| crystal | symmetry | case | theory | result |
|---|---|---|---|---|
| tetragonal ordered Al0.5Ga0.5N | P4/mmm, No. 123 | 3:3 superlattice | HSE06+BSE | refractive index at λ = 589 nm from the Bethe–Salpeter equation 2.434 |
| tetragonal KNaZnTe2 | I-4m2, No. 119 | - | r²SCAN | directional harmonic mean hole mass ⟨1/mh*⟩⁻¹ 0.639 m_0 |
| tetragonal ordered MgSe0.5Te0.5 | P4/mmm, No. 123 | - | PET-MAD-S 1.6+D3(BJ) (machine-learned potential) | B0 57 GPa |
| hexagonal Ti2NbCu6 | P6/mmm, No. 191 | - | GGA-PBEsol | C33 300.0 GPa; C44 51.15 GPa; Voigt-Reuss-Hill Poisson ratio ν_VRH 0.306; longitudinal sound velocity vl (polycrystalline) 5.708 km s⁻¹; transverse sound velocity vt of the polycrystalline aggregate 3.019 km s⁻¹; Debye temperature from elastic constants 427.9 K |
| tetragonal Mn2GeTe4 | I-42m, No. 121 | - | GGA-PBEsol | B0 25 GPa |
| rhombohedral PbMgSeTe | R3m, No. 160 | using the PbCdSeTe cell parameters | GGA-PBEsol | ⟨dNN⟩ 2.937 Å; mean bond length between the Mg site and its 6 nearest neighbours 2.912 Å |
| orthorhombic NiRh2 | Immm, No. 71 | - | GGA-PBEsol | atomic volume 12.5 Å³/atom |
| rhombohedral Ca4N2HCl | R-3m, No. 166 | - | HSE12 | calculated band gap 3.57 eV |